Simulation summary

Q: What does DFT (PBEsol) give for Sr2PtO4 (Cmmm) (remark: without LO-TO splitting)?
A: The highest phonon wavenumber at q = 0 (without LO–TO splitting) is 525 cm^-1.